Calculated properties

Formula; Symmetry; Case; Functional; Remark; Cell spin magnetic moment [μB]; Largest atomic spin magnetic moment [μB]
KAgF4; I4/mcm; neutral missing K atom, 24-atom host supercell; PBEsol+D3(BJ); -; 0.989; 0.097
KNaMg2Bi2; P4mm; neutral Mg antisite on the Na site, 24-atom host supercell; MS0; doubtful; 0.150; 0.013
AgTlSnF6; P312; neutral interstitial Li, 27-atom host supercell; r²SCAN; -; 1; 0.186
VIn2AlO6; R3; neutral missing O atom (site 2 of 2), 40-atom host supercell; r²SCAN; -; 8; 1.645